First-principles data

[PBEsol on HSE06 geometries] zinc-blende GaAs (F-43m), As on Ga's site next to a vacancy of Ga, charge 0, spin 1/2, about C1 symmetry, nucleus: As with 3 Ga at 2.41 to 2.45 Å, 3.67 Å from the atom with the most spin (remark: probably depends on the cell's size): ⁷⁵As NQCC = -40.7 MHz, net spin within the atom's Voronoi cell = 0.056 electrons